{"compound": "BaAlGaPo4", "space_group": "I222, orthorhombic", "method": "MS0", "remark": "doubtful: it includes the strain energy of another functional's geometry", "ΔE_mix vs. I422 BaAl2Po4 and I422 BaGa2Po4 [meV atom⁻¹]": 0.966}